InGa2AlS6 (R3) was studied in PBE, where its formation energy equals -0.61 eV/atom.